According to HSE06, ScPd2In2 (0001) [P-3m1] (16.4 Å thin film) (remark: doubtful) has a vacuum work function of 3.96 eV.
According to r²SCAN+rVV10, a neutral Ta-on-Al antisite (12-fold site) in TaCoAl5 [P4/mmm] (28-atom cell) has an electronic density of states near the Fermi level (within about 0.4 eV) of 0.430 states/eV per atom.